| compound | case | method | remark | result |
|---|---|---|---|---|
| a-SiO₂ (4.1 OH/nm²) | C atom (in C3H8HfN; bonded to 3 H and N) of the adsorbed product of the step O-H* + (O)2Hf(NEtMe)2* → (O)3Hf(NEtMe)* + HNEtMe (earlier: Hf(NEtMe)4 binds at O-H and loses NEtMe as HNEtMe, then the grafted group loses NEtMe as HNEtMe to another O-H), surface coverage 0.69 nm⁻² | HSE06 ΔSCF on r2SCAN+rVV10 geometries | not checked against measurements; one small patch, and a learned potential made the glass; the surface is metastable, as it has a lower form; the product may have lower forms | core-level C 1s binding-energy shift (relative to C bonded to 3 H and N in gaseous Hf(NEtMe)4, a mean over 4 such atoms) 0.54 eV |
| NH-terminated TiN(111) (1 ML of NH on the sites of the next N layer) | C atom (in C2H6In; bonded to 3 H and In; one of 2 alike) of the adsorbed product of the step N-H* + InMe3 → N-InMe2* + CH4, surface coverage 1.08 nm⁻² | r2SCAN ΔSCF on r2SCAN+rVV10 geometries | not checked against measurements; an idealized termination; the product may have lower forms; the hole is probably overscreened in this small cell | core-level C 1s binding-energy shift (relative to C bonded to 3 H and In in gaseous InMe3, after adding the adsorbate-free surface's work function) -2.30 eV; final-state (screening) part of the C 1s shift (relative to C bonded to 3 H and In in gaseous InMe3, after adding the adsorbate-free surface's work function) -1.58 eV |